According to DFT-PBEsol, the (001) facet of B20 MnSi (8.9 Å thick) has a total magnetic moment per atom of 0.76 Bohr magnetons per atom.

According to DFT (LDA), a slab model of the (001) surface of Cu (thickness of about 11 Å, with substitution of the outermost Cu by Ni) has a total magnetic moment per atom of 0.12 Bohr magnetons per atom.

According to DFT (r2SCAN), the (110) facet of half-Heusler NiMnSb (10.3 Å thick) has a total magnetic moment per atom of 1.35 Bohr magnetons per atom.

According to DFT (LDA), SbTiO3 (R3m) has a total magnetic moment per atom of 0.20 Bohr magnetons per atom.